{"compound": "otherwise H-saturated Si(001)-2×1 with in-plane strain ε∥ = +3.0%", "system": "reaction Cl* + H* → HCl(g) (recombinative desorption; both atoms leave one Si atom) with both atoms from the first of two neighbouring top atoms that aren't dimerised (SiH-Cl and SiH-H), surface supercell of 2.51 nm²", "method": "r2SCAN+rVV10", "remark": "not checked against measurements", "reaction energy including product desorption [eV]": 2.57, "reaction energy with products still adsorbed [eV]": 2.27, "energy cost of desorbing the gaseous product from the surface [eV]": 0.31}
{"compound": "amorphous In-Ga-Zn oxide (In:Ga:Zn = 5:1:3)", "system": "O atom (bonded to 2 In and 2 Zn; 2.71 Å from the defect) at an O vacancy holding two H (charge 0; as two H on metals; the missing O was bonded to 3 In and 1 Ga; nearest metals Ga at 1.9 Å, In at 2.3 Å, In at 2.3 Å, In at 2.4 Å and In at 3.5 Å)", "method": "DFT (r2SCAN)", "remark": "such values missed their lab check; a learned potential made the glass", "¹⁷O NMR quadrupolar coupling parameter C_Q [MHz]": 2.66, "EFG asymmetry parameter η": 0.78}
{"compound": "the gas-phase dissociation InH(NEtMe) → In(NEtMe) + H", "method": "ωB97M-V//ωB97X-D3(BJ)", "remark": "not checked against measurements", "bond dissociation energy D_0 [eV]": 1.10}
{"compound": "dissociation of adsorbed HCO into adsorbed CO and H on Co(0001)", "method": "optB88-vdW//rev-vdW-DF2", "remark": "not checked against measurements", "ΔE of reaction with adsorbates at infinite separation [eV]": -1.05}
{"compound": "a 5-atom Au cluster on bare TiN(100)", "system": "unreacted with the surface", "method": "r2SCAN+rVV10", "remark": "this method missed its lab check; a larger cell may hold a lower, longer shape", "energy of the heaped or upright form less the flat-lying form [eV]": 1.05}
{"compound": "the reaction CCHCCHCHO* + O* → CCHCCHCO* + OH* on Ru(0001)", "method": "harmonic transition-state theory on r2SCAN+rVV10//rev-vdW-DF2", "remark": "the same calculation in rev-vdW-DF2 missed its lab check on barriers", "200 °C forward rate constant per site at unit coverages, log10(k/s⁻¹)": -3.0, "300 °C forward rate constant per site at unit coverages, log10(k/s⁻¹)": -0.2, "400 °C forward rate constant per site at unit coverages, log10(k/s⁻¹)": 1.7, "log10 of the reverse rate coefficient in s⁻¹ per surface site at 300 °C, for unit coverages of the reacting species": 2.7}
{"compound": "bare Mo(110) substrate", "system": "ordered monolayer of the phosphonic acid C6H6F9O3P (R-PO(OH)2 → RPO3H* + ½ H2, R = 1H,1H,2H,2H-perfluorohexyl), molecular coverage 2.86 nm⁻², 1 per periodic cell", "method": "BEEF-vdW on rev-vdW-DF2 geometries", "remark": "not checked against measurements", "per-molecule reaction energy ΔEr (from the uncoated surface and gaseous reactant, ΔEr < 0 favorable) [eV]": -2.75, "work function of the bare surface [eV]": 4.79}
{"compound": "a-Si3N4 with 4.3 NH2/nm² and 4.3 NH/nm²", "system": "reaction N-H* + HfCl4 → N-HfCl3* + HCl at a full inhibitor layer of pivalic acid (bound by tBuCOOH + NH2* → C5H9O2* + NH3; 3.4 per nm²), less one molecule per cell,, 1.16 nm² supercell, gas pressure 10 Pa", "method": "transition-state theory on optB88-vdW//r2SCAN+rVV10", "remark": "not checked against measurements; from a constrained structure, not a true saddle; its edge-sharing tetrahedra may be unusually reactive; one patch of a glass that a learned potential made; the slab has a lower form; the true top may be higher; with estimated vibrations", "common logarithm of the net per-site reaction rate in s⁻¹ at 150 °C, competition from other reactions ignored": -8.9, "common logarithm of the net per-site reaction rate in s⁻¹ at 250 °C, competition from other reactions ignored": -6.4, "common logarithm of the net per-site reaction rate in s⁻¹ at 350 °C, competition from other reactions ignored": -5.7}
{"compound": "amorphous InGaZnO4 (a-InGaZnO4)", "system": "Ga atom (neighbours O at 1.83, 1.86, 1.88 and 1.89 Å; nearest metal Ga at 3.10 Å; 2.83 Å from the defect) at interstitial H (charge 0; as H on metal; nearest metals Zn at 1.8 Å, Ga at 2.5 Å, Ga at 2.6 Å, Ga at 2.8 Å and Zn at 2.9 Å)", "method": "LAK on r2SCAN geometries", "remark": "a learned potential made the glass; the structure isn't a minimum in HSE06; the isotropic part lacks core polarization; this form is never the stable one in HSE06", "A_iso(⁶⁹Ga) [MHz]": -23.1, "gallium-69 principal hyperfine value of least magnitude [MHz]": -22.3, "principal ⁶⁹Ga hyperfine coupling constant of intermediate magnitude [MHz]": -22.5, "principal ⁶⁹Ga hyperfine coupling constant of largest magnitude [MHz]": -24.7}
{"compound": "gas-phase oxidative addition Ru(cymene) + H2 → RuH2(cymene)", "system": "cymene: p-cymene", "method": "ωB97X-D3(BJ)", "reacting H–H bond distance in reactant 2 [angstrom]": 0.76, "bond order (Mayer) of the second reactant's H-H bond involved in the reaction": 1.00}
{"compound": "dissociation step *Al(C2H5)3F → *Al(C2H5)2F + *C2H5 on the (110) facet of IrAl terminated by both Al and Ir", "method": "rev-vdW-DF2", "remark": "this method puts whole depositions too far uphill; a bond is so stretched that an adsorbate may be little more than its pieces", "ΔE of reaction with adsorbates at infinite separation [eV]": -0.79}
{"compound": "aqueous cleavage of the Si-O bond of Si(OH)-O at a bridgehead of the cage Si(OSiH2O)3SiH (a cluster model of SiO2) by HF with H3O⁺", "system": "1 M pre-complexed etchant, +3 explicit H2O, associative route", "method": "ωB97M-V/SMD//B3LYP-D4", "remark": "this method missed its lab check", "electronic energy change on forming the reactant complex from the isolated reactants [kJ mol⁻¹]": -33.9, "electronic energy of the first transition structure (Si–F formation accompanied by H transfer) measured from the reactants at infinite separation [kJ mol⁻¹]": -11.4, "electronic energy of the intermediate adduct with respect to the isolated reactants [kJ mol⁻¹]": -28.1, "relative electronic energy of transition state 2 (Si-O scission and H transfer, separated reactants as zero) [kJ mol⁻¹]": -26.9, "electronic energy of the post-reaction complex with respect to the separated reactants [kJ mol⁻¹]": -60.5}
{"compound": "reaction of the silicon oxynitride model cluster Si(NH2)3-OSiH3 with aqueous HF2⁻ to break the Si–O bond", "system": "3 additional explicit water molecules, 1 M etchant, associative mechanism", "method": "PBE0-D3(BJ)/SMD//B3LYP-D4", "remark": "this method missed its lab check", "Gibbs energy change ΔG for forming the prereaction complex from the separated reactants at 25 °C [kJ mol⁻¹]": 16.1, "Gibbs free energy of the first transition state (Si-F bond formation) relative to the separated reactants at 25 °C [kJ mol⁻¹]": 35.2, "Gibbs free energy at 25 °C of adduct intermediate Int1 referenced to the infinitely separated reactants [kJ mol⁻¹]": -27.1, "Gibbs free energy change from the isolated reactants to the second transition state (involving 2 H transfers) at 25 °C [kJ mol⁻¹]": 28.7, "G_rel of intermediate 2 (adduct, 25 °C, reference: reactants at infinite separation) [kJ mol⁻¹]": 28.4, "ΔG(TS3, Si–O cleavage + H transfer) vs. separated reactants at 25 °C [kJ mol⁻¹]": 52.6}
{"compound": "the gas-phase ligand exchange MoO2Br2 + Al(CH3)2Cl → MoO2BrCl + Al(CH3)2Br", "method": "collision-limit rate theory on PBE0-D3(BJ)//ωB97X-D3(BJ)", "remark": "not checked against measurements; no saddle was found, and the real rate may be far lower", "log10 of an upper limit on the rate constant (cm³ molecule⁻¹ s⁻¹) at 100 °C in the high-pressure limit": -10.2, "log10 of an upper limit on the rate constant (cm³ molecule⁻¹ s⁻¹) at 200 °C in the high-pressure limit": -10.0, "log10 of an upper limit on the rate constant (cm³ molecule⁻¹ s⁻¹) at 300 °C in the high-pressure limit": -9.9, "log10 of an upper limit on the rate constant (cm³ molecule⁻¹ s⁻¹) at 400 °C in the high-pressure limit": -9.8}
{"compound": "process S(O)2(OH)(OOH) + Si(OH)(SiH3)3 → H2SO4 + Si(OH)(SiH3)2(OSiH3) in the aqueous phase", "system": "pure water as a continuum only, non-dissociated solutes at 1 mol/L", "method": "r2SCAN-D4/SMD//B3LYP-D4", "remark": "checked against only a few measurements", "reaction free energy at 25 °C [kJ mol⁻¹]": -518.2}
{"compound": "dual cation-doped m-ZrO2 (P21/c) with La on 6.25% and Ce on 3.12% of cation sites and charge-compensating vacancies on 1.56% of O sites", "system": "fully relaxed, single Zr29La2CeO63 SQS", "method": "r2SCAN+rVV10", "angle between the a and c axes of the monoclinic cell (β) [degrees]": 98.0, "volume/cation [Å^3]": 35.71}